Calculated properties

Calculations on Cd on the Ga site in trigonal gallium telluride (P3̄m1) (1 in 18) with SevenNet-l3i5 (machine-learned potential) yield a substitution energy of -0.25 eV.
With r2SCAN meta-GGA, we obtain for Pb substituting for Cu in CuBiOTe (P4/nmm) (1 in 8) (remark: doubtful: it includes the strain energy of another functional's geometry) a substitution energy of 0.89 eV.
With GGA-PBEsol, we obtain for Ga on the Al site in rhombohedral Au₄Al (R3̄m) (1 in 7) a substitution energy of 0.54 eV.
Calculations on Si on the As site in löllingite-type ruthenium diarsenide (1 in 16) with PET-OMAD-S (machine-learned potential) yield a substitution energy of 0.24 eV.
Calculations on Zn on the Al site in trigonal ordered In₀.₅Ga₀.₂₅Al₀.₂₅P (P3m1) (1 in 4) with GGA-PBEsol yield a substitution energy of 1.18 eV.
With BLYP, we obtain for Ti on the W site in tetragonal ditungsten boride (I4/mcm) (under -2% of biaxial strain in the (001) plane, 1 in 16) (remark: doubtful: it includes the strain energy of another functional's geometry) a substitution energy of -1.18 eV.
Calculations on Sb on the Se site in trigonal ordered MoSSe₀.₅Te₀.₅ (P3m1) (1 in 4) with MACE-MPA-0+D3(BJ) (machine-learned potential) yield a substitution energy of 1.60 eV.
With DFT-LDA, we obtain for Pb on the Al site in orthorhombic InGa₃Al₂P₆ (Pmm2) (1 in 4) (remark: doubtful: it includes the strain energy of another functional's geometry) a substitution energy of 2.52 eV.